{"compound": "Co2Mn3O8 (cobalt manganese oxide)", "space_group": "Pmn2_1", "method": "r2SCAN+U", "computed E_gap [eV]": 1.53}
{"compound": "Ba(N3)Cl", "space_group": "P21/m", "method": "r²SCAN", "computed E_gap [eV]": 4.53}